Computed values

Crystal	Space group	System	Theory	Remark	Lowest optical phonon frequency at Γ (imaginary shown as negative) [cm-1]
rutile TiO2	P42/mnm	+1% uniaxial strain along [001]	DFT-PBEsol	doubtful	29.53
InGa₃P₄	R3m, rhombohedral	-3% (0001) biaxial strain	DFT-PBEsol	-	49.60
La₂ScAlO₆	P4/mmm, tetragonal	-	DFT-PBEsol	doubtful	-116.0
MgCoAu	Amm2, orthorhombic	-	SevenNet-0 (machine-learned potential)	-	72.89